Within LC-ωPBE-D3(BJ)/SMD//B3LYP-D4, the aqueous cleavage of the Si-N bond of SiCl(OH)2-NHSiH3 (a cluster model of nitride with leftover Cl) by HF with H3PO4 (3 more waters included explicitly, 1 mol dm⁻³ etchant with its components already associated, proceeds associatively) (remark: this method missed its lab check) is found to have a Gibbs energy of the fourth intermediate relative to the separated reactants (adduct, 25 °C) of -10.4 kJ/mol, a Gibbs energy of the fifth transition state relative to the separated reactants (Si-N breaks, 25 °C) of 16.9 kJ/mol and a Gibbs energy of the product complex relative to the separated reactants (25 °C) of -35.9 kJ/mol.